According to r2SCAN on r2SCAN+rVV10 geometries, an F atom (in CHF2; bonded to C; accepting an H bond from O; one of 2 alike) of reacted CF2 (turned into CHF2 (with H from the slab, on O)) on (111) surface of TiN with a full oxygen overlayer where the next nitrogen layer would lie and hydrogen on every third oxygen atom (coverage 1.08 per nm²) (remark: an idealized termination; other products may be lower; the hole is probably overscreened in this small cell) has a final-state partial charge on F from Bader analysis, including the charge of the core hole of 0.04 e and an increase in the adsorbate's Bader electron population with the core hole (an overestimate of the charge transfer) of 0.36.

At the r2SCAN on r2SCAN+rVV10 geometries level, an F atom (bonded to Mo; F-Mo 1.83 Å; one of 2 alike) of intact adsorbed MoF6 on hydroxylated anatase TiO2(001) surface (4.7 terminal OH/nm²) (coverage 0.78 per nm²) (remark: the real surface's full reconstruction is left out; at best metastable, as a reacted form is lower) shows a Bader effective charge of fluorine in the ground state of -0.52 e, a final-state partial charge on F from Bader analysis, including the charge of the core hole of 0.07 e and an increase in the adsorbate's Bader electron population with the core hole (an overestimate of the charge transfer) of 0.33.